DFT results

compound  space group  case  method  remark  result
Sr2Zn7Al  C222  Na substituting for Sr, 1 in 6  r2SCAN  -  density of states within about 0.4 eV of the Fermi level 0.426 states/eV per atom
Ti3Pt2PdZnIn2  Amm2  -  PBEsol  -  density of states within about 0.4 eV of the Fermi level 0.655 states/eV per atom
Pt5Pd2Zn  C2/m  V_Pt^× (next to 4 Pd, 6 Pt and 2 Zn), 32-atom host supercell  r2SCAN  -  density of states within about 0.4 eV of the Fermi level 0.967 states/eV per atom
ScHfGa6  P4/mmm  V_Ga^× (next to 8 Ga, 2 Hf and 2 Sc), 32-atom host supercell  HISS  doubtful  density of states within about 0.4 eV of the Fermi level 0.256 states/eV per atom
Ti5Si3O  P63/mcm  V_O^×, 36-atom host supercell  r2SCAN+rVV10  -  density of states within about 0.4 eV of the Fermi level 0.530 states/eV per atom
Ta3B2  P4/mbm  -  BEEF-vdW  -  density of states within about 0.4 eV of the Fermi level 0.290 states/eV per atom
La3Ru2Zn9  C2/m  Y substituting for La (17-fold site), 1 in 6  HSE06  -  density of states within about 0.4 eV of the Fermi level 0.515 states/eV per atom
Au5Ag  Cmmm  Mg_Ag, 1 out of 6  PBEsol  -  density of states within about 0.4 eV of the Fermi level 0.269 states/eV per atom
LaPdP  P63/mmc  -  rev-vdW-DF2  doubtful  density of states within about 0.4 eV of the Fermi level 0.383 states/eV per atom
NbMn4P2(001) slab  P42/mnm  slab thickness = 7.2 Å  r2SCAN  -  density of states within about 0.4 eV of the Fermi level 1.028 states/eV per atom
Mo3Ni  Pm-3n  Ta_Mo, 1 out of 24  HSE06  -  density of states within about 0.4 eV of the Fermi level 0.795 states/eV per atom
Zr5In3  Cmmm  Mg substituting for In (next to 4 In and 8 Zr), 16.7% Mg  HSE12  -  density of states within about 0.4 eV of the Fermi level 0.603 states/eV per atom
MoCr4Pt  F-43m  Mn_Cr, 1 out of 16  LDA  -  density of states within about 0.4 eV of the Fermi level 0.944 states/eV per atom
Hf4BiAsP2  P-6m2  Ta_Hf (3-fold site), 1 out of 16  r2SCAN  -  density of states within about 0.4 eV of the Fermi level 0.246 states/eV per atom
B2 NiAl  Pm-3m  Hf_Al, with 3.12% hafnium  BEEF-vdW  -  density of states within about 0.4 eV of the Fermi level 0.446 states/eV per atom
Zr4Mo4CN7  Pm  N_i^×, 32-atom host supercell  HSEsol  -  density of states within about 0.4 eV of the Fermi level 0.241 states/eV per atom
La4SbSe3  I4/mmm  Sn_Sb, 1 out of 5  HSE06  -  density of states within about 0.4 eV of the Fermi level 0.418 states/eV per atom
CaRh3O4  Pm-3n  F_O, 1 out of 16  HSE06  -  density of states within about 0.4 eV of the Fermi level 0.378 states/eV per atom
NiCu2Al  Cm  neutral Cu vacancy (next to 3 Al and 9 Cu), 36-atom cell  LDA  -  density of states within about 0.4 eV of the Fermi level 0.529 states/eV per atom
BaPtAl6  P4/mmm  H_i^×, 32-atom host supercell  PBEsol  -  density of states within about 0.4 eV of the Fermi level 0.297 states/eV per atom
Nb5Ru3  P4/mmm  -  mBEEF  -  density of states within about 0.4 eV of the Fermi level 1.071 states/eV per atom
ordered Sn0.25Si0.25Ge0.5  P3m1  Ge_Si^× (next to 1 Ge and 3 Si), 32-atom host supercell  PBEsol  doubtful  density of states within about 0.4 eV of the Fermi level 0.190 states/eV per atom
Ti3FeAl3Si2  P31m  As_Si, 1 out of 6  HSE06  -  density of states within about 0.4 eV of the Fermi level 0.473 states/eV per atom
MgIrZn2  I-4m2  -  optB88-vdW  -  density of states within about 0.4 eV of the Fermi level 0.354 states/eV per atom
cubic antiperovskite PdCu3N  -  B_N, 1 out of 7  HSE06  -  density of states within about 0.4 eV of the Fermi level 0.132 states/eV per atom
Ti3Pd2Al2  R-3m  neutral Al-on-Ti antisite (next to 6 Al, 4 Pd and 4 Ti), 28-atom cell  HSE06  -  density of states within about 0.4 eV of the Fermi level 0.328 states/eV per atom; spin polarisation near the Fermi level 16.56 %; net spin moment of the cell 13.42 μB; largest spin moment on one atom 1.299 μB
ordered Mg0.8Zn0.2Cu  P4/mmm  -  LDA  -  density of states within about 0.4 eV of the Fermi level 0.270 states/eV per atom
Mn5FeGe3  P63/mcm  Cu_Mn (11-fold site), 1 out of 20  r2SCAN  -  density of states within about 0.4 eV of the Fermi level 0.562 states/eV per atom; spin polarisation near the Fermi level -41.46 %; net spin moment of the cell 72.21 μB; largest spin moment on one atom 3.578 μB
In8N5As3  P3m1  neutral In vacancy (site 4 of 8), 48-atom cell  HSE06  -  density of states within about 0.4 eV of the Fermi level 0.109 states/eV per atom
RhSn2  I4/mcm  -  HISS  -  density of states within about 0.4 eV of the Fermi level 0.267 states/eV per atom
Mn2CoIn  F-43m  In_Mn^× (next to 4 Co and 4 Mn), 32-atom host supercell  PBEsol  doubtful  density of states within about 0.4 eV of the Fermi level 0.831 states/eV per atom; spin polarisation near the Fermi level 19.08 %; net spin moment of the cell 11.03 μB; largest spin moment on one atom 3.098 μB
CuAu2Te4  C2/m  Se_Te (7-fold site), 1 out of 16  PBEsol  -  density of states within about 0.4 eV of the Fermi level 0.485 states/eV per atom